formula  symmetry  functional  result  experiment
AuSc  Pm-3m  r2SCAN0  unit cell dimension a 3.380 Å  a = 3.37 Å (CsCl type, 298 K)
Cr2S3O12  R-3  B3LYP  unit cell dimension a 8.272 Å; c 22.204 Å  a = 8.132, c = 21.943 Å (hexagonal)